Computed values

## Ca2HfS4 [Pbam]
r2SCAN meta-GGA results
effective hole mass parallel to b: 0.78 m_0
hole effective mass along [001]: 0.85 m_0
a-axis hole effective mass: 1.8 m_0